Simulation summary

Within PBEsol on HSE06 geometries, an O interstitial ($\mathrm{O_{i}}$) in alpha-aluminum(III) oxide [No. 167] (charge -1, spin 1/2, about C2 symmetry, nucleus: Al with 6 O at 1.84 to 2.06 Å, 1.84 Å from the atom with the most spin, mean of 2 alike) (remark: this charge is never the stable one; the isotropic part lacks core polarization) is found to have an a$_{iso}$(²⁷Al) of -12.3 MHz and an axial part b of the aluminum-27 hyperfine interaction (A∥ = A$_{iso}$ + 2b) of 0.75 MHz.
Within PBEsol on HSE06 geometries, O on N's site next to interstitial H in wurtzite AlN [P63mc] (charge +1, spin 1/2, about Cs symmetry, nucleus: Al with 4 N at 1.88 to 1.90 Å, 4.01 Å from the atom with the most spin) (remark: this charge is never the stable one; the isotropic part lacks core polarization) is found to have an a$_{iso}$(²⁷Al) of 23.4 MHz and an axial part b of the aluminum-27 hyperfine interaction (A∥ = A$_{iso}$ + 2b) of 2.22 MHz.